MgZnBrCl3, 2D slab by PBEsol => ⟨dNN⟩ 2.491 angstrom, out-of-plane distance between the outermost atoms 3.088 angstrom, a-axis lattice constant 7.218 angstrom, unit cell dimension b 12.56 angstrom, mean interatomic distance between bromine and its 3 nearest neighbouring atoms 2.598 angstrom, mean interatomic distance between chlorine and its 3 nearest neighbouring atoms 2.485 angstrom